DFT results

a free-standing (101) film of 6 cation layers cut from tetragonal (P42/nmc) ZrO2, indexed on a 3.6 × 3.6 × 5.2 Å cell, with 2 H2O taken up on each face, doped with 2 Al for Zr and 1 O vacancy per 45 Å² cell, dopants in the middle layers by PBEsol on r2SCAN+rVV10 geometries (remark: not checked against measurements; the doped film is only metastable) => solution energy (taking up corundum and giving off monoclinic ZrO2) 1.079 eV per Al